Crystal  Symmetry  System  Method  Volume occupied by a single inserted Ag atom [Å^3]  Change in the cell's net magnetic moment due to a single silver interstitial [Bohr magnetons]
tetragonal PbZn6Ga8Se20  I-4, no. 82  Ag interstitial  r2SCAN+rVV10  31.3  1
Cd9Te7Se2  P-4m2  interstitial Ag  r2SCAN+rVV10  21.1  0.00